(0001)-oriented wurtzite Zn0.67Mg0.33O between shorted (110)-oriented molybdenum electrodes, 8 cation planes, ordered alloy with the minority cation along zigzag chains, strained bcc Mo electrodes (film lattice), single ferroelectric domain | PBEsol with a finer k-mesh on r2SCAN+rVV10 geometries (remark: the same calculation in r2SCAN+rVV10 missed its lab check; the electrode is strained by up to 5.3%; an interface reacted; carriers spilled into the film in r2SCAN+rVV10, so barriers and fields reflect a pinned band edge, not the interface; includes any change in the interface's bonding) | ΔΦB for electrons (P away from electrode − P toward electrode): -0.53 eV
clean h-La2O3(0001) surface, ordered monolayer of the sulfonic acid C12H26O3S (R-SO3H → RSO3* + H*, R = dodecyl, H* on a surface anion), 2.99 × 10¹⁴ molecules/cm², 2 per cell | optB88-vdW on rev-vdW-DF2 geometries (remark: this kind of calculation missed its lab check; such changes were mostly too negative; includes a rearrangement of the surface) | ΔΦ (vacuum level shift, no band bending): -0.68 eV
bulk solid MnCl2 (R-3m), etch reaction MnCl2(s) + 2 iPrOH(g) → Mn(OiPr)2(g) + 2 HCl(g) | RPBE//r2SCAN+rVV10 (remark: only r2SCAN+rVV10 has a lab check's verdict) | overall ΔE per removed atom: 2.57 eV
monolayer Al2Se3 in the α-In2Se3 structure, relaxed from polar initial positions, fourfold metal on the lower side, sixfold on the upper | r2SCAN+rVV10 (remark: not checked against measurements) | shortest Al-Se bond distance (Al coordination number 4): 2.30 angstrom | max d(Al-Se) for CN(Al) = 4: 2.43 angstrom | shortest Al-Se bond distance (Al coordination number 6): 2.48 angstrom | max d(Al-Se) for CN(Al) = 6: 2.68 angstrom
a free-standing (211) film of 5 cation layers cut from antipolar orthorhombic (Pbca) ZrO2, indexed on a 10.1 × 5.3 × 5.1 Å cell, at +1.5% biaxial strain, bare | LDA on r2SCAN+rVV10 geometries (remark: not checked against measurements; it may have no barrier to the lower form; only metastable) | specific surface energy (mean of both faces, relative to the equally strained crystal): 1.49 J m⁻² | E_rel (ref. bulk m-phase, P21/c, at zero strain): 502.1 meV per cation | magnitude of the vacuum potential step across the slab: 0.00 eV
diffusion of the pair of substitutional Si and a vacancy on Al sites along the Σ5 (210)[001] symmetric tilt grain boundary in L12 Al3Sc | DFT (r2SCAN) (remark: not checked against measurements) | defect segregation energy, E_seg, from the Al3Sc bulk to the boundary (negative for attraction): -1.30 eV
individual gold atom adsorbed on the (111) surface of aluminum under an equibiaxial compressive strain of 1.5% | transition-state theory on r2SCAN+rVV10 (remark: not checked against measurements; the prefactor is assumed, and may be tenfold off) | site-exchange rate per path with a top-layer atom, 25 °C: 3.1 s⁻¹ | site-exchange rate per path with a top-layer atom, 100 °C: 680 s⁻¹ | site-exchange rate per path with a top-layer atom, 250 °C: 320000 s⁻¹ | site-exchange rate per path with a top-layer atom, 400 °C: 9.5e+06 s⁻¹
BN (boron nitride) (F-43m), pair made of Mg at the B position and an interstitial H atom (Mg_B–H_i), charge -2, Cs symmetry, local vibrational mode: the 3rd highest of 3, a bend or wag of H across its bond to B | HSE06 at r2SCAN's lattice | ω_harm: 1784 cm⁻¹